DFT results

According to r2SCAN meta-GGA, the (111) facet of Na3InF6 (sodium hexafluoroindate) (P21/c, monoclinic) (remark: perhaps lowered by a distortion) has a γ_surf of 0.5 J/m^2.
According to r2SCAN meta-GGA, the (21-31) facet of Ir3UB2 (P6/mmm, hexagonal) has a γ_surf of 2.1 J/m^2.
According to r2SCAN meta-GGA, the (150) facet of Ga2Ag4La (Cmmm, orthorhombic) has a γ_surf of 1.0 J/m^2.
According to r2SCAN+rVV10, the (110) surface of Dy2GeO5 (C2/c) (remark: perhaps lowered by a distortion) has a γ_surf of 1.3 J/m^2.
At the r2SCAN meta-GGA level, the (001) facet of Al2Zn4Sr3 (C2/m, monoclinic) shows a γ_surf of 0.6 J/m^2.
At the r2SCAN meta-GGA level, the (101) facet of Cd4Ge2O10 (Imm2, orthorhombic) shows a γ_surf of 0.6 J/m^2.
According to r2SCAN+rVV10, the (100) facet of Cd2Zr3O (P4132, cubic) has a γ_surf of 1.8 J/m^2.
According to r2SCAN meta-GGA, the (001) facet of InPr2N (Cmcm, orthorhombic) has a γ_surf of 0.9 J/m^2.